Computed values

formula & symmetry & system & theory & remark & result \\
\hline
InGaZnO4 & P2/m & Al on Ga's site next to interstitial F, Ga and Zn ordered in rows, charge 0, spin 1/2, about C1 symmetry, nucleus: In with 6 O at 2.14 to 2.25 Å, 4.94 Å from the atom with the most spin & r2SCAN on HSE06 geometries & - & site spin magnetisation (Voronoi-cell integration) 0.000 electrons \\
(101) surface of α-cristobalite SiO2 with 4.9 Q³ silanols/nm² & - & band of the O-H stretch of hydrogen-bonded OH bonded to Hf and Si (one mode per cell) at the reacting site after the step O-H* + HfCl4 → O-HfCl3* + HCl, 1.6 nm² supercell & GGA-PBEsol & the product may have lower forms & avg. bond length (stretching bonds) 0.998 Å \\